Within DFT-HSE06, trigonal Ga$_{2}$FeS$_{4}$ (collinear AFM, moments changing sign from one (10$\bar{1}$0) plane to the next) is found to have a net magnetization of 0.00 μB per atom.
Mn$_{2}$CrI$_{6}$ (C2/m, #12) was studied in PBEsol+SOC, where its net magnetization equals 1.55 μB per atom.